When a single W adatom on Sn-substituted Cu(111) (Sn in 1/4 of the top layer) is calculated with r²SCAN+rVV10 in VASP (remark: not checked against measurements; the adatom is metastable, as it's lower once it enters or rearranges the surface; functionals disagree on its spin; the added element's arrangement is assumed), the hopping diffusion barrier E<sub>hop</sub> along the lowest-barrier direction is 0.504 eV.
We ran HSE on the (Al<sub>Zr</sub> + V<sub>O</sub>) complex in baddeleyite (ZrO<sub>2</sub>) (charge +2, spin 1/2, on the O site with 3 Zr at a mean 2.09 Å, about C1 symmetry, nucleus: Zr with 7 O at 2.04 to 2.28 Å, 4.73 Å from the atom with the most spin) (remark: the isotropic part is numerically unsure by about 3 MHz; the isotropic part lacks core polarization) and found that its A(⁹¹Zr) principal value (smallest in magnitude) is -2.23 MHz, its intermediate-magnitude principal value of the ⁹¹Zr hyperfine tensor is -2.26 MHz and its ⁹¹Zr hyperfine interaction tensor eigenvalue of greatest magnitude is -5.60 MHz.
We ran ωB97X-D3(BJ) on gaseous NbCl5(NMe3) (name: pentachloro(trimethylamine)niobium) and found that its Nb Hirshfeld charge is 0.72 e, its minimum Hirshfeld charge on a single Cl atom is -0.19 e, its most positive chlorine Hirshfeld atomic charge is -0.13 e and its net Hirshfeld charge on the coordinated trimethylamine is 0.16 e.
We ran RPBE//rev-vdW-DF2 on SiH<sub>2</sub>Cl<sub>2</sub> on the Si-terminated RhSi(011) surface (MnP type, axes b < a < c) with a precoverage of 10.1 F per nm² (cell cross-section 1.58 nm^2) (remark: the same calculation in rev-vdW-DF2 missed its lab check on clean surfaces; the surface itself rearranges; the layer rearranges into a lower form than its reference; the layer has a lower arrangement that the search missed; may include a further rebuilding of the surface) and found that its adsorption energy, with more negative values meaning stronger binding is 0.35 eV.